The (110) surface of TiTaO4 (I41md) (9.5 Å film) was studied in r²SCAN, where its ionization potential equals 4.60 eV.
In2Ga4P3As3 (Cm, monoclinic) was studied in GGA-PBEsol, where its mean electron mass equals 0.05 electron masses.
Si-site Ga in AlB2-type yttrium disilicide (1-in-16 replacement) was studied in AM05, where its density of states within about 0.4 eV of the Fermi level equals 0.507 states/eV per atom.
A sheet of InGaSeTe (R3m, rhombohedral) (2 ML) was studied in DFT-LDA (remark: doubtful), where its electron affinity equals 4.94 eV.
Within GGA-PBEsol, In3P2Sb (P3m1, trigonal) is found to have a lattice constant a of 4.304 Å and a lattice constant c of 10.60 Å.
Within PBE+D3, a sheet of 4H-SnS2 (P63mc) (1 layer) is found to have an ionization potential of 6.81 eV. Measurements on SnS2 (P-3m1) find an ionisation energy of 6.44 eV (single crystal, 300 K, slight surface contamination, possible band bending, XPS).
ordered In0.5Ga1.5O3 (R3, rhombohedral) was studied in GGA-PBE, where its energy of mixing from Ga2O3 and In2O3 in the R-3c structure equals 21.69 meV/atom.
A neutral O interstitial in hexagonal La2O2S (P-3m1) (30-atom cell, from the pure elements) was studied in DFT-LDA (remark: doubtful: it includes the strain energy of another functional's geometry), where its defect formation energy equals -1.15 eV.
Within GGA-PBE, Mg5Cd (C2/m, monoclinic) is found to have a lowest optical phonon at the zone centre (negative if imaginary) of 59.32 cm⁻¹.
Within PET-OMat-S (machine-learned potential), TiNiAl4 (Amm2, orthorhombic) is found to have a bulk modulus of 111 GPa.
Within GGA-PBEsol, GeSiCSn (R3m, rhombohedral) is found to have a volume of 18.4 Å³ per atom.
Within GGA-PBEsol, S-site Sb (next to 2 In and 1 Sn) in stannum indium sulfide (In4SnS8) (R3m, rhombohedral) (1-in-16 replacement) is found to have a calculated gap between filled and empty levels of 0.000 eV.
A neutral Ge antisite on the Zr site in ordered Zr0.5Ti0.5Ge (Pmma, orthorhombic) (32-atom supercell) was studied in GGA-PBEsol, where its density of states within about 0.4 eV of the Fermi level equals 0.591 states/eV per atom.
Within r²SCAN, the (1 1 0) face of silica (SiO2) (I-4, tetragonal) (t_film = 12.5 Å) is found to have an electron affinity of 4.19 eV. Experimentally, SiO2 (phase not stated) has an electron affinity of 0.9 eV.
Ga-site Ge in copper gallium sulfide (CuGaS2) (R-3m, rhombohedral) (1-in-7 replacement) was studied in r²SCAN, where its substitution energy equals 0.76 eV.
Heusler Co2MnGa (Fm-3m, cubic) was studied in GGA-PBE, where its density of states within about 0.4 eV of the Fermi level equals 0.640 states/eV per atom, its spin polarisation near the Fermi level equals 56.93 % and its largest spin moment on one atom equals 2.742 μB. When it is measured, the ordered moment is 3 μB (L21, for Mn).
The (1 0 0) face of titanium monosilicide (TiSi) (Cmmm, orthorhombic) (t_film = 7.2 Å) was studied in GGA-PBE, where its work function equals 3.96 eV.
Within GGA-PBEsol, the (1 1 0) chalcopyrite cadmium germanium arsenide surface (t_film = 12.6 Å) is found to have a mean distance to the nearest neighbour of 2.470 Å, a distance between the film's outermost nuclei of 11.53 Å and a shortest distance between two atoms of 2.340 Å.
A neutral Al vacancy (site 2 of 2) in In2GaAl3As6 (C2/m) (36-atom cell, from the pure elements) was studied in r2SCAN+rVV10, where its defect formation energy equals 1.20 eV.
Within SCAN, A15 Nb3Pb (Pm-3n, cubic) is found to have a density of states within about 0.4 eV of the Fermi level of 1.062 states/eV per atom.
the (1 1 0) rock-salt hafnium nitride surface (Fm-3m, cubic) (t_film = 6.4 Å) was studied in MACE-MPA-0 (machine-learned potential), where its surface energy equals 2.41 J/m².
Sn-site Sb in TaSnS3Se (Pm, monoclinic) (1-in-4 replacement) was studied in vdW-DF-C09, where its density of states within about 0.4 eV of the Fermi level equals 0.283 states/eV per atom.
Within r2SCAN+D3(BJ), a sheet of alpha-tin monoxide (1-layer slab) is found to have an energy of formation of -1.32 eV per atom.
Mn-site Sb (site 2 of 2) in Ca2Mn3O8 (C2/m, monoclinic) (1-in-6 replacement) was studied in AM05 (remark: doubtful: it includes the strain energy of another functional's geometry), where its substitution energy equals 1.89 eV.
Within HSE, O-site N (next to 1 Ta) in barium iron tantalate (Ba2FeTaO6) (P4/mmm, tetragonal) (dopant: N, 16.7%) is found to have a net spin moment of the cell of 4 μB and a largest spin moment on one atom of 3.545 μB.
Within GGA-PBE, InAuSb2 (P3m1, trigonal) is found to have a density of states within about 0.2 eV of the Fermi level of 0.527 states/eV per atom and a mean Fermi velocity of 6.537 10⁵ m/s.
Within GGA-PBE, Hf2ZrCN2 (Pm, monoclinic) is found to have a density of states within about 0.4 eV of the Fermi level of 0.268 states/eV per atom.
Within GGA-PBE, a neutral Si vacancy (site 3 of 3) in Ge7Si3 (Cm) (30-atom cell, Ge-rich) (remark: doubtful: it includes the strain energy of another functional's geometry) is found to have a defect formation energy of 2.30 eV.
A neutral O monovacancy (next to 2 Li and 1 Ta) in Li2TaNbO6 (Amm2, orthorhombic) (vs. pure elements, 30 atoms/cell) was studied in GGA-PBE, where its defect formation energy equals 5.40 eV.
Within GGA-PBEsol, a neutral Cd antisite on the Hg site in Cd2HgSeTe2 (P3m1, trigonal) (vs. pure elements, 24 atoms/cell) is found to have a defect formation energy of -0.47 eV.
the (0 0 1) ThRu2B2 surface (Fddd, orthorhombic) (t_film = 7.5 Å) was studied in r²SCAN, where its surface energy equals 2.30 J/m².
A sheet of MoW2S3Te3 was studied in r2SCAN+D3(BJ) (remark: doubtful), where its ionization potential equals 5.94 eV.